First-principles data

According to HISS, O-vacancy defect near the interface of an amorphous HfO$_{2}$ film on amorphous In$_{2}$O$_{3}$ (1.0 Å into the amorphous HfO2 from interface 1, at a site bonded to 3 Hf + 1 In) (remark: one site in one model; shallow levels aren't counted; a lower structure may be missing) has a stable defect charge from VBM to CBM of amorphous In$_{2}$O$_{3}$ of 2 e.